{"formula": "Ir2LiNaO4", "sg": "P2/m, No. 10", "xc": "DFT (PBE)", "remark": "doubtful", "hole conductivity effective mass (directional harmonic mean) [m₀]": 2.352}
{"formula": "Ge2ZrHfO6", "sg": "Pmm2", "xc": "optB88-vdW", "remark": "doubtful", "hole conductivity effective mass (directional harmonic mean) [m₀]": 0.788}
{"formula": "HfPtS4", "sg": "C2/m", "xc": "rVV10", "hole conductivity effective mass (directional harmonic mean) [m₀]": 0.824}
{"formula": "CsLiSnN2", "sg": "P-4m2", "case": "+1% biaxial strain in the (001) plane", "xc": "DFT (PBEsol)", "hole conductivity effective mass (directional harmonic mean) [m₀]": 1.525, "E(ε) − E(0) [meV per atom]": 1.366, "average in-plane stress (tensile positive) [GPa]": 1.256}